| crystal | system | functional | remark | result |
|---|---|---|---|---|
| SiH(CH₃)₃ + GeH₂ → CH₃Si(CH₃)₂GeH₃ (insertion, gas phase) | - | ωB97X-D3(BJ) | - | length of the reacting Si–H bond in the first reactant 1.49 Å; BO_Mayer(Si–H) of the reacting bond in reactant 1 0.94; Hirshfeld atomic charge on silicon in reactant 1 0.36 e |
| amorphous HfO2 with 6.7 OH per nm² | band of the bend of OH bonded to two Hf (the 3rd highest in wavenumber of 5 such; one mode per cell) at the reacting site before the step O-H* + MoO2Cl2 → O-MoO2Cl* + HCl, 1.2 nm² cell | rev-vdW-DF2 | such values missed their lab check in r2SCAN+rVV10; one small patch, and a learned potential made the glass | harmonic frequency 742 cm-1 |